Simulation summary

Calculations on Co3Hf2Mn (R-3m) with BEEF-vdW yield a density of states within about 0.4 eV of the Fermi level of 1.085 states/eV per atom, a spin polarisation near the Fermi level of -2.48 % and a largest spin moment on one atom of 2.079 μB.